First-principles data

[DFT-HSE06] wurtzite AlN with Li on 12.5% of the cation sites and Si on 25% of the cation sites, stress-free, one quasi-random Al30Si12Li6N48 cell, single domain (remark: the same calculation in r2SCAN+rVV10 missed its lab check): piezoelectric coefficient d33 = 5.5 pm/V, piezoelectric coefficient d31 = -2.1 pm/V, piezoelectric coefficient d15 = -2.3 pm/V, effective piezoelectric coefficient d33,f of a clamped film along c = 4.29 pm/V
[DFT-HSE06] near-interface V_N in a SiO2/Si3N4 stack, 3.6 Å into the amorphous Si3N4 from interface 2, at a site bonded to 3 Si (remark: one site in one model; shallow levels aren't counted): stable charge state q at E_F = E_V (amorphous Si3N4) = 1 e, stable defect charge for the Fermi level at the bottom of the conduction band of amorphous Si3N4 = -2 e
[ωB97M-V//ωB97X-D3(BJ)] gas-phase dissociative ionization e⁻ + MeOCH2CH2OMe → CH3OCHCH2OCH3 + H⁺ + 2 e⁻, parent molecule: 1,2-dimethoxyethane: 0 K thermochemical limit for the reaction = 17.42 eV
[HSE06 ΔSCF] o-phase Hf0.5Zr0.5O2(100) on an amorphous SiO2 layer, Zr atom (bonded to 6 O at 2.04 to 2.25 Å; 2.3 Å from the defect's centre; 1.0 Å into the orthorhombic Hf0.5Zr0.5O2 from the interface) at an O vacancy (charge -1; spin moment 1 μB; 0.3 Å into the orthorhombic Hf0.5Zr0.5O2 from the interface) in a stack (remark: atoms' shifts narrowly missed their lab check; one small model of the interface; the alloy is an ordered stand-in; the mean of any spin-split line; includes a move of the unpaired electrons, which photoemission may not show): core-level Zr 3d binding-energy shift (relative to the mean line inside the orthorhombic Hf0.5Zr0.5O2 without the defect) = -1.87 eV